First-principles data

DFT-LDA predicts that rock-salt TiC [Fm-3m] (+1.5% uniaxial strain along [001], other dimensions held) has a near-Fermi-level density of states (DOS, window half-width ≈ 0.2 eV) of 0.147 states/eV per atom, an E_strain of 3.807 meV per atom and a uniaxial tensile stress (negative in compression) of 8.209 GPa.
optB88-vdW predicts that orthorhombic ordered Cd0.5Zn0.5S [#31] has a computed energy gap of 1.38 eV.
HSE06 hybrid DFT predicts that alpha-Ga2O3 [R-3c] (+2% biaxial strain in the (10-10) plane) has a computed lowest direct bandgap of 4.419 eV. In experiments on unstrained Ga2O3 (α (corundum), R-3c), the smallest direct gap is 5.3 eV.
LC-ωPBE+SOC gives orthorhombic Cs4 Mg2 Si1 Sn1 [#38] a computed energy gap of 4.46 eV.